Calculated properties

HSE gives RbLiNpTe3 (space group Cmcm, orthorhombic) a calculated electronic band gap of 1.47 eV.

r2SCAN+rVV10 predicts that RbBa2USe5 (space group Immm, orthorhombic) has a calculated electronic band gap of 0.97 eV.

HSE predicts that MgFe2AsO4 (space group C2/c, monoclinic) has a calculated Eg (direct) of 0.24 eV.

r2SCAN+rVV10 gives LiAgCeCl6 (space group P-31c, trigonal) a volume per atom of 24.4 Å³ per atom.